DFT results

amorphous SiO2 surface with an OH density of 4.1 nm⁻², MoO2Cl2 adsorbed on a full inhibitor layer of acetic acid (bound by AcOH + OH* → C2H3O2* + H2O; 3.4 per nm²), less one molecule per cell,, supercell area 1.45 nm², p_gas = 10 Pa
functional: transition-state theory on HSE06-D3(BJ)//r²SCAN+rVV10
remark: not checked against measurements; one patch of a glass that a learned potential made; the slab has a lower form; with estimated vibrations
log10 of the equilibrium fractional coverage by the intact molecule, ignoring reactions (400 °C): -7.0

NiCl2(10-14) surface, ligand transfer Cl* + Al(CH3)3 → CH3* + AlCl(CH3)2, which hands CH3 to a top Ni atom (originally bonded to 5 Cl), 1.44 nm^2 surface supercell
functional: HSE06-D3(BJ)//r²SCAN+rVV10
remark: not checked against measurements
adsorption energy before reaction (negative if bound): -1.17 eV

Co (space group P63/mmc, No. 194), freestanding 0.43-nm-thick (10-10)-oriented thin film, 4 atomic layers, Co termination top and bottom, bulk-truncated d12 = 0.71 Å
functional: DFT-PBEsol
relaxed interlayer spacing (layers 1 and 2 from the top): 0.576 Å
relaxed interlayer spacing (layers 2 and 3 from the top): 1.463 Å
relaxed interlayer spacing (layers 3 and 4 from the top): 0.576 Å

porous organosilicate glass (SiCOH) with two methyl groups to three Si (modelled as Si27C18O45H54), reaction Si-O + H2 → Si-H + H-O of one molecule with one Si-O bond, at one 1.64 Å bond picked for a low transition state and for a low product, with the attacked Si bonded to 3 O and 1 C, and the leaving O to 2 Si at an angle of 128° to the bond
functional: PBE0-D3(BJ) on r²SCAN+rVV10 geometries
remark: not checked against measurements; the glass is a bond-switching model
energy of the molecule beside the bond before it reacts (relative to the free gas and the empty glass): 0.06 eV

gas-phase reaction Sn(OEt)4 → Sn(OH)(OEt)3 + C2H4
functional: PBE0-D3(BJ)
remark: not checked against measurements
reaction enthalpy at 298 K: 69.3 kJ/mol
reaction entropy at 298 K and 1 bar: 175 J/(mol K)

gas-phase dissociation Cu(hfac)(vtms)⁺ → Cu(hfac)⁺ + SiMe3(vinyl), hfac: hexafluoroacetylacetonato, vtms: vinyltrimethylsilane
functional: ωB97M-V//ωB97X-D3(BJ)
remark: not checked against measurements; the double hybrid and the other functionals disagree
dissociation energy at 0 K: 2.41 eV

the gas-phase ion-pair formation e⁻ + cyclohexanone → C6H9O⁺ (SMILES O=C1[CH]CCCC1) (rearranged) + H⁻ + e⁻
functional: B2GP-PLYP-D3(BJ)//ωB97X-D3(BJ)
remark: not checked against measurements
thermochemical threshold energy at 0 K: 10.74 eV

model ruthenium native oxide, disordered RuO2 on Ru(0001), OH density 3.8 per nm², reaction Hf(NMe2)4 → C8H23HfN4* + H* (by C-H scission; Hf(NMe2)4 = tetrakis(dimethylamido)hafnium) at a full inhibitor layer of aniline (bound by aniline + OH* → C6H6N* + H2O; 3.8 per nm²), less one molecule per cell,, simulation cell cross-section 1.57 nm²
functional: r²SCAN+rVV10
remark: its electronic state is in doubt; one patch of a glass that a learned potential made
reacting H-O distance at the transition state: 1.28 Å
reacting C-H distance at the transition state: 1.34 Å
reacting C-Ru distance at the transition state: 4.10 Å